Computed values

NaRhF6 (R-3) by r2SCAN meta-GGA => density 3.52 g/cm³, energy above competing phases -40 meV/atom, cohesive energy 3.47 eV/atom
LiTi3O2N2 (I4/mmm) by the learned potential PET-MAD, at its own relaxed structure and not DFT's => volume, as a learned potential alone relaxes it 9.08 Å³ per atom, formation energy, as a learned potential alone relaxes it -2.363 eV per atom, energy above rivals, as a learned potential alone relaxes it 65 meV per atom
TlF (Cmcm) by DFT (PBE) => computed least direct gap 3.04 eV
rock-salt KF, start: r²SCAN by G0W0 from r²SCAN => least direct gap by G0W0 from r2SCAN 10.63 eV, excess of the least direct gap over the band gap by G0W0 from r2SCAN 0.00 eV [experiment: band gap 10.8 eV]
YInSe2 (R-3m) by r²SCAN+rVV10 => mass that the first step gives off as Se 10.9 %
Gd4Bi3 (I-43d) by r²SCAN+rVV10 => largest atomic moment 7.26 μB, magnetisation 1.66 T
CsCl-type RuSi (Pm-3m) by DFT (PBE) => net moment 0.0 μB per atom
BaHgSe2 (Pmc21) by r²SCAN+rVV10 => energy of formation -1.3 eV per atom
jadeite-type NaAlGe2O6 (C2/c) by DFT (PBE) => density 4.19 g/cm³, energy above competing phases 10 meV/atom, cohesive energy 5.09 eV/atom
Rb2HgBr4 (Pbam) by r²SCAN+rVV10 => energy of formation -1.4 eV per atom
GdAu (Cmcm) by r2SCAN meta-GGA => density 12.02 g/cm³, energy above competing phases -82 meV/atom, cohesive energy 4.61 eV/atom, states at Fermi level 0.62 per eV per atom
SrCrF6 (C2/m) by r²SCAN+U fit to orders, mean field => mean-field Curie temperature by the fit to orders 8 K
K2Se3 (Cmc21) by r2SCAN meta-GGA => density 3.38 g/cm³, energy above competing phases -30 meV/atom, cohesive energy 2.81 eV/atom [experiment: density 3.31 g/cm³ (directly measured, not X-ray density)]
RbNaCrO4 (P3) by r2SCAN meta-GGA => energy of formation -2.1 eV per atom
Ba3Bi2O7 (I4/mmm) by r2SCAN meta-GGA => volume 18 Å³ per atom
WO3 (P6mm) by DFT (PBE) => density 6.17 g/cm³, energy above competing phases 13 meV/atom, cohesive energy 6.60 eV/atom [experiment: WO3 (P21/c): cohesive energy 2439.8 kJ/mol (enthalpy of atomisation at 298.15 K); WO3 (monoclinic, P21/c): density 7.2 g/cm³]
Tl4CaO3 (R3m) by r²SCAN+rVV10 => density 9.28 g/cm³, energy above competing phases 13 meV/atom, cohesive energy 3.85 eV/atom
K2FeF4 (I4/mmm) by r²SCAN+U+rVV10 => net moment 0.0 μB per atom
GaSiS (R-3m) by HSE06 hybrid DFT => computed band gap 1.9 eV
NaTlCr2O4 (C2/m) by DFT (PBE) => volume 12 Å³ per atom
PbHfN2 (P4/nmm) by r2SCAN meta-GGA => net moment 0.0 μB per atom
Ta2NiSe (P4/nmm) by r²SCAN+rVV10 => computed band gap 0.0 eV
Y3FeAl3Ge2 (P-62m) by r2SCAN meta-GGA => density 5.19 g/cm³, energy above competing phases -8 meV/atom, cohesive energy 4.66 eV/atom, states at Fermi level 0.09 per eV per atom
MnWO4 (F-43m) by HSE06 hybrid DFT => net moment 0.0 μB per atom
Na2PoI6 (P-31m) by DD-RSH-CAM with spin-orbit coupling => computed excess of the least direct gap over the band gap by DD-RSH-CAM 0.20 eV
LiB3O5 (P1) by r2SCAN meta-GGA => net moment 0.0 μB per atom
PbHfCl6 (Amm2) by r²SCAN+rVV10 => energy of formation -1.8 eV per atom
ScZrAs4 (Pmn21) by r2SCAN meta-GGA => net moment 0.0 μB per atom
FeF4 (P21/c) by HSE06 hybrid DFT => narrowing of the HSE06 gap on aligning the spins 1.25 eV, HSE06 gap with parallel spins 1.94 eV
Li4Mg3HgAs4 (P-43m) by r2SCAN meta-GGA => energy of formation -0.8 eV per atom
TiMnCuBe3 (R3m), transition: Curie by r²SCAN linear response, Monte Carlo => Curie temperature by linear response 1329 K
RbTl2AlF6 (Fm-3m) by HSE06 hybrid DFT => computed least direct gap 5.92 eV